At the r2SCAN on HSE06 geometries level, Mg on Hf's site next to S on O's site in monoclinic HfO2 in P21/c (charge -1, spin 1/2, on the O site with 3 Hf at a mean 2.08 Å, about C1 symmetry, nucleus: O with 2 Hf at 2.05 Å, 1 Mg at 2.21 Å and 1 S at 2.31 Å, 2.31 Å from the atom with the most spin) (remark: this charge is never the stable one; in a test radical the isotropic part was over 25% off the all-electron value) shows an isotropic ¹⁷O hyperfine coupling a of -88.7 MHz and an axial ¹⁷O hyperfine coupling b (A∥ = a + 2b) of -53.8 MHz.